Crystal, Space group, Functional, Result
HfRuRh2B, P4/mmm, r²SCAN, number of electrons in occupied 2p states per B atom 2.4; DOS-weighted average of E − EF over occupied B 2p states -4.94 eV
tetragonal calcium platinum aluminum germanide Ca2Pt3AlGe4, "P-4m2, #115", r²SCAN, number of electrons in occupied 5d states per Pt atom 9.1; DOS-weighted average of E − EF over occupied Pt 5d states -3.90 eV; number of electrons in occupied 3p states per Al atom 2.2; DOS-weighted average of E − EF over occupied Al 3p states -4.52 eV; number of electrons in occupied 4s states per Ge atom 1.5; DOS-weighted average of E − EF over occupied Ge 4s states -9.11 eV
monoclinic intermetallic Zr3Ni3Ga8, "C2/m, #12", r²SCAN, number of electrons in occupied 4d states per Zr atom 3.1; DOS-weighted average of E − EF over occupied Zr 4d states -2.41 eV; number of electrons in occupied 3d states per Ni atom 8.9; DOS-weighted average of E − EF over occupied Ni 3d states -2.11 eV; number of electrons in occupied 4s states per Ga atom 1.0; DOS-weighted average of E − EF over occupied Ga 4s states -7.23 eV
YCuAgAl, F-43m, r²SCAN, number of electrons in occupied 3p states per Al atom 2.6; DOS-weighted average of E − EF over occupied Al 3p states -2.43 eV
tetragonal palladium zinc antimonide Pd6ZnSb, "P4/mmm, #123", r²SCAN, number of electrons in occupied 5p states per Sb atom 3.0; DOS-weighted average of E − EF over occupied Sb 5p states -4.87 eV
TlZn4Sb3O12, R3, r²SCAN, number of electrons in occupied 6s states per Tl atom 1.9; occupied Tl 6s band center relative to the valence band maximum -2.60 eV; number of electrons in occupied 6p states per Tl atom 0.6; occupied Tl 6p band center relative to the valence band maximum -3.21 eV; number of electrons in occupied 3d states per Zn atom 9.9; occupied Zn 3d band center relative to the valence band maximum -4.58 eV
tetragonal intermetallic Hf4GaBi, "I422, #97", r²SCAN, number of electrons in occupied 5d states per Hf atom 3.1; DOS-weighted average of E − EF over occupied Hf 5d states -1.61 eV; number of electrons in occupied 4s states per Ga atom 1.1; DOS-weighted average of E − EF over occupied Ga 4s states -6.60 eV; number of electrons in occupied 4p states per Ga atom 2.6; DOS-weighted average of E − EF over occupied Ga 4p states -2.79 eV
monoclinic rubidium zirconium telluride Rb3ZrTe3, "C2/m, #12", r2SCAN+rVV10, number of electrons in occupied 4p states per Rb atom 6.0; occupied Rb 4p band center relative to the valence band maximum -12.49 eV; number of electrons in occupied 4d states per Zr atom 3.0; occupied Zr 4d band center relative to the valence band maximum -2.19 eV; number of electrons in occupied 5s states per Te atom 1.8; occupied Te 5s band center relative to the valence band maximum -11.02 eV